Simulation summary

Si2CO2 [I-4m2], nanosheet, 1L
functional: MACE-MPA-0+D3(BJ) (machine-learned potential)
formation energy: -1.61 eV/atom

CoBr2Cl [Cmcm]
functional: rev-vdW-DF2
remark: doubtful
hole mass (harmonic mean over directions): 3.288 m_e

ordered SnS1.5Se0.5 [P3m1]
functional: PBE+D3(BJ)
calculated widest gap near the Fermi level: 0.320 eV
calculated gap between filled and empty levels: 0.320 eV

TaVO5 [P2/m]
functional: r2SCAN meta-GGA
formation energy: -2.69 eV/atom